First-principles data

compound	case	theory	remark	E − E(AbC AbC) [meV per unit cell]	vdW gap d$_{vdW}$ (atomic plane to atomic plane) [Å]
a bilayer of SnSSe (S-Sn-Se from the bottom) on ZrSe2 midway between AbC AbC and AbC BcA stacking	sites lettered from the bottom, anions in capitals, strained to a common lattice	optB86b-vdW	not checked against measurements; rough, as the gap is nearly or fully closed; sensitive to the choice of valence shells	31.21	3.075